Computed values

Compound	Symmetry	Method	Magnetic moment [μB/atom]
Sr2HfRuO6	P4/mmm	DFT-r2SCAN	0.20